Formula  Theory  Remark  Result
(40-41) twin interface in WC-type TaN  DFT (r2SCAN)  a lower structure may exist  smallest distance between two N atoms 2.54 Å; shortest N-Ta contact 2.09 Å; smallest distance between two Ta atoms 2.75 Å
Σ11 (77-1)/(-5-57)[1-10] asymmetric tilt grain boundary in rock-salt TiN  DFT (r2SCAN)  -  smallest distance between two N atoms 2.48 Å; shortest N-Ti contact 1.99 Å; smallest distance between two Ti atoms 2.75 Å